Simulation summary

* intermetallic MgIr3 (Imm2, No. 44), at 3 GPa: PET-OMat-S (machine-learned potential) lowest optical phonon frequency at Γ (imaginary shown as negative) 127.7 1/cm
* In3BN2As2 (Cm, No. 8): r²SCAN lowest optical phonon frequency at Γ (imaginary shown as negative) 54.72 1/cm
* potassium rubidium magnesium phosphide (KRbMg2P2) (P4mm, No. 99): PBEsol lowest optical phonon frequency at Γ (imaginary shown as negative) 85.89 1/cm, lattice thermal conductivity at 300 K, averaged over x, y and z 2.900 W m⁻¹ K⁻¹, lattice thermal conductivity κ_⊥ (normal to c) at 300 K 3.821 W m⁻¹ K⁻¹, c-axis κ_lat at 300 K 1.058 W m⁻¹ K⁻¹, average κ_L at 300 K (isotopically pure) 2.943 W m⁻¹ K⁻¹
* TeBr3 (Cm, No. 8), at 0.5 GPa: HSE06+D3 lowest optical phonon frequency at Γ (imaginary shown as negative) 26.73 1/cm
* SrRhSi (P4/nmm), on the lattice of SrCoSi: PET-OMat-S (machine-learned potential) lowest optical phonon frequency at Γ (imaginary shown as negative) 87.05 1/cm
* MoIr7 (Fm-3m): HSE06 lowest optical phonon frequency at Γ (imaginary shown as negative) 97.51 1/cm
* intermetallic Pd4Zn2CdSn (P4/mmm, No. 123): PET-OMAD-S (machine-learned potential) (remark: doubtful: it relaxed to a cell whose proportions differ from the given one's by over 8%) lowest optical phonon frequency at Γ (imaginary shown as negative) 78.37 1/cm
* orthorhombic CuGeO3 (Pmma, No. 51), +0.5% biaxial strain in the (001) plane: HSE06+D3(BJ) (remark: not the ground state) lowest optical phonon frequency at Γ (imaginary shown as negative) 53.21 1/cm